Simulation summary

an N dangling bond (backed by two Ga and one Al) with added F near the interface of Al2O3 on Al0.25Ga0.75N(0001), 1.3 Å into the Al0.25Ga0.75N from interface 2, the N face, (000-1), of Al0.25Ga0.75N against Al2O3; r²SCAN (remark: one site in one model; the site was built around H, so may be tight; a lower structure may be missing; not checked against measurements); E_bind(F) referenced to F interstitial 5.1 Å deep in Al0.25Ga0.75N, EF at valence-band maximum of Al0.25Ga0.75N, positive for binding 2.83 eV
MoO2I2 on Si-precovered Mo(321) (5.4 Si/nm²), slab area 1.11 × 10⁻¹⁴ cm² per cell; rev-vdW-DF2 (remark: this method missed its lab check on clean surfaces; it may split as it lands); E_ads (negative if bound) -4.49 eV
antimony interstitial in amorphous Cu50Ta50, relaxed from the largest voids, site-averaged; RPBE on r2SCAN geometries (remark: the same calculation in r2SCAN missed its lab check; a learned potential made the glass; single hops understate the barrier to diffusion); smallest single-jump activation barrier 1.02 eV
5-atom Sn cluster on β-Si3N4(10-10) with 4.5 NH2 and 4.5 NH per nm², lowest-lying isomer found, unreacted with the support; GGA-PBEsol (remark: the same calculation in r2SCAN+rVV10 missed its lab check; the program warned about an electronic state); E_bind per atom, free-atom reference (positive = stable) 2.93 eV
rhombohedral LaAlO3 (R-3c), C migration by the interstitial mechanism, path: the lowest for long-range travel, charge -2; GGA-PBEsol (remark: rough, as the host's stress is far from linear; a rival form or path lies close; not checked against measurements); lowest principal value of the elastic dipole difference, saddle point minus orientation-averaged ground state (positive = expansive) -3.6 eV; intermediate principal component of the activation elastic dipole, saddle point minus orientation-averaged ground state (positive if it expands the crystal) 4.5 eV; largest eigenvalue of ΔPij = Pij(saddle) − ⟨Pij(ground state)⟩ averaged over orientations (positive for lattice expansion) 13.8 eV
hexagonal Co (P6_3/mmc), (0001) cleavage through a layer of substitutional Ta on Co sites, tantalum sheet concentration 4.78/nm², equivalent to 1 in every 4 primitive planar cells, neutral supercell, to be split at an interlayer distance of 1.98 Å, Ta in the still intact crystal; GGA-PBEsol; partial charge on tantalum from Bader analysis 1.10 e; minimum Ta-Co distance 2.457 Å; magnetic moment on the Ta atom 0.41 Bohr magnetons; elongation along the sheet normal 0.18 Å
monoclinic HfO2 (P21/c), F on O's site next to Ti on Hf's site, charge -1, spin 1, on the O site with 3 Hf at a mean 2.08 Å, about C1 symmetry, nucleus: F with 2 Hf at 2.10 to 2.22 Å and 1 Ti at 2.22 Å, part of the defect, 2.22 Å from the atom with the most spin; HSE (remark: in a test radical the isotropic part was over 25% off the all-electron value); isotropic ¹⁹F hyperfine coupling constant -0.37 MHz; ¹⁹F axial hyperfine parameter (A∥ − a_iso)/2 5.33 MHz
bare MgO(100), etch step CF3I(g) → CF3 (on 2 Mg and 1 O) + I (on 2 Mg), with the surface's Mg-O parted (CF3I breaking its C-I bond), 1.41 nm² cell; transition-state theory on r2SCAN+rVV10 (remark: not checked against measurements; a lower path may exist); log10(r/s⁻¹) for barrier crossing per vacant site from the gas at 1 Torr and 25 °C -27.6; log10(r/s⁻¹) for barrier crossing per vacant site from the gas at 1 Torr and 250 °C -15.2; log10(r/s⁻¹) for barrier crossing per vacant site from the gas at 1 Torr and 600 °C -8.4; log base 10 of the per-second reaction rate constant of the adsorbed species at 25 °C -22.8; log base 10 of the per-second reaction rate constant of the adsorbed species at 250 °C -7.6; log base 10 of the per-second reaction rate constant of the adsorbed species at 600 °C 0.5
reaction of WOCl4 with PH3 to form WO(PH2)Cl3 and HCl in the gas phase; ωB97X-D3(BJ); W–P internuclear separation for the new bond in the first-listed product 2.48 Å; MBO of the newly formed W–P bond in product 1 1.04; Hirshfeld atomic charge of tungsten in product 1 0.61 e; r(H–Cl) for the bond formed in the second product 1.28 Å; Mayer's bond order for the new hydrogen-chlorine bond in the second-listed product 0.99
isolated Pd atom on the clean (101) surface of anatase-phase TiO2; r2SCAN+rVV10; adatom–O bond length (shortest) at the lowest-barrier diffusion transition state 2.35 Å; height above the topmost atom of the clean surface at the saddle point of the lowest-barrier hop 0.93 Å; QTAIM (Bader) charge at the saddle point of the lowest-barrier hop 0.24 e; magnitude of the adatom's Hirshfeld magnetic moment (spin only) at the easiest hop's transition state 0.00 Bohr magnetons
Hf1 O4 Zr1 (Pc), substitutional titanium on the hafnium site, total spin moment of 1 μB in the +1 charge state and 0 μB in the 0 charge state; HISS (remark: the same atoms are lower as another defect; such values missed their lab check); PL FWHM (0 K, electron capture, initial charge +1) 0.57 eV
amorphous In-Zn mixed oxide with a molar In-to-Zn ratio of 2:1, In atom (with a share of the trapped electrons; neighbours O at 2.20, 2.26, 2.30 and 2.53 Å; nearest metal Zn at 2.80 Å; 2.45 Å from the defect) at interstitial H (charge -1; as a hydroxyl; nearest metals In at 2.4 Å, In at 2.7 Å, In at 2.7 Å, In at 2.8 Å and Zn at 2.8 Å); HSE06 ΔSCF on r2SCAN geometries (remark: not checked against measurements; a learned potential made the glass; the structure isn't a minimum in HSE06; it may ionize in a larger cell; metals trap two of the electrons, and in HSE06 such forms are almost never as stable as charge +1; without the cell's charged background, about 0.2 eV higher per unit of positive charge); In 3d BE shift vs. mean In BE of the defect-free film -0.13 eV
As1 Ga1, substitutional iridium on the gallium site, charge 0, spin 1, about Cs symmetry, nucleus: Ga with 4 As at 2.45 to 2.47 Å, 4.04 Å from the atom with the most spin, mean of 3 alike; HSE (remark: the ground state is unsure; the isotropic part lacks core polarization); gallium-69 hyperfine parameter along the principal axis of weakest coupling 69.8 MHz; ⁶⁹Ga A-tensor eigenvalue of intermediate magnitude 70.7 MHz; largest-magnitude principal value of the ⁶⁹Ga hyperfine tensor 80.5 MHz
polar orthorhombic (Pca21) HfO2 with Y on 6.25% of the cation sites and W on 3.12% of the cation sites, stress-free, one quasi-random Hf29Y2WO64 cell; r2SCAN+rVV10; effective coordination of Y atoms 6.7; d_mean(Y), bond length 2.257 Å; effective coordination of Hf atoms 6.7; d_mean(Hf), bond length 2.131 Å; effective coordination of W atoms 6.3; d_mean(W), bond length 1.970 Å
near-interface O vacancy in interface model 3 of SiO2 on Si(001), 5.7 Å into the amorphous SiO2 from interface 1, total charge 0, reaction: Si-Si + NH3 → Si-NH2 + H-Si; HISS (remark: one path at one site in one model; an end point may not be fully relaxed; may include a change elsewhere in the stack; not checked against measurements); barrier for the forward reaction 0.80 eV; barrier height for the reverse reaction 2.44 eV; energy difference between final and initial states, E_f − Ei -1.64 eV
cubic Ru1 Si1 (Pm-3m), substitutional manganese on the silicon site, chemical potentials bounded by the elemental phases or spontaneous vacancy formation, competing compounds not considered; PBEsol on r2SCAN geometries (remark: not checked against measurements; may not be converged with the cell's size); dissolution energy of Mn from bulk Mn (Ru-rich) -0.04 eV; dissolution energy of Mn from bulk Mn (Si-rich) 0.88 eV